Computed values

1. Tl<sub>2</sub>MgNiAl<sub>10</sub>F<sub>36</sub> (#156): r2SCAN (remark: the magnetic order is undecided) net magnetic moment μ 0.04 μB/atom